DFT results

Hf3Ir in I-42m, interstitial Be | r²SCAN | E$_b$ of one added Be atom -1.21 eV | V(host + one Be atom) − V(host) 11.5 Å3 | ΔM$_{tot}$ of the cell on adding one Be atom -1.02 μ_B
(100) Cu$_6$Al$_5$ surface in Cm | r²SCAN | surface energy per unit area 1.35 J/m2
(11$\bar{1}$) Sr$_2$LuNbO$_6$ double perovskite surface | r²SCAN | surface energy per unit area 1.21 J/m2
Ti$_4$CuN$_2$ in R$\bar{3}$m, neutral vacant N site, N-rich regime | r²SCAN | defect formation energy 4.38 eV
columbite magnesium niobate | HSE06, of the electrons alone, at long wavelengths | optical anisotropy Δn 0.168 | refractive index n 2.064
CsAuI$_2$Cl in I4/mmm | r2SCAN+rVV10 | atomic volume 36.9 Å³/atom
La$_8$Cu$_7$CrO$_{24}$ in Pm$\bar{3}$m | r2SCAN+U | mass density 7.23 g/cm3 | energy above the convex hull of competing phases 72 meV/atom | Fermi-level density of states 0.07 per eV per atom
TiZn$_2$Ga in P4/mmm | r²SCAN | bulk modulus 118 GPa
La$_2$MgO$_4$ in Cmce | HSE | calculated E$_{gap}$ 4.85 eV
(10$\bar{1}$1) epsilon-nickel nitride surface, non-spin-polarized | r²SCAN | E$_{vac}$ − E$_F$ 4.47 eV
cubic strontium titanate | DD-RSH-CAM with spin-orbit coupling | calculated DD-RSH-CAM E$_g$(min. direct) − E$_g$(fundamental) 0.43 eV
strontium tellurate in Pbcn | r²SCAN | calculated min. direct gap 3.20 eV
Mn$_5$Ni$_8$Sn$_3$ in R$\bar{3}$m | r²SCAN | magnetization M 1.43 μ_B/atom
Cu2CdSnSe2S2 in C2 | r2SCAN+rVV10 | atomic volume 22.5 Å³/atom
YNbGe in P4/nmm | r2SCAN+rVV10 | bulk modulus 110 GPa
ordered BeSn$_{0.5}$Si$_{0.5}$P$_2$ in I$\bar{4}$ | DD-r2SCANH with spin-orbit coupling | calculated E$_{gap}$ 1.66 eV
lithium nickel borate in C2/c | r2SCAN+U | E$_{form}$ -2.11 eV/atom
β-hafnium nitride bromide | HSE | calculated min. direct gap 3.49 eV | calculated band gap including spin-orbit coupling 2.76 eV
(001) LaCoNi$_4$ surface in Cmmm, slab: large | r²SCAN | r²SCAN adsorption energy of H -1.022 eV
Hf$_2$Cu$_2$Ga$_3$ in I4/mmm | r²SCAN | bulk modulus 129 GPa
ordered CdTe$_{0.75}$Se$_{0.25}$ in Pmm2 | HSE06+D3 | atomic volume 31.9 Å³/atom
HfVAs in Pnma | r²SCAN | bulk modulus 137 GPa
cesium tungstate in Pnma | r2SCAN+rVV10 | modulus of rigidity 10 GPa | Young's modulus 27 GPa
Ag16Cd8RhSi7O32 in P1 | r²SCAN | modulus of rigidity 10 GPa | Young's modulus 30 GPa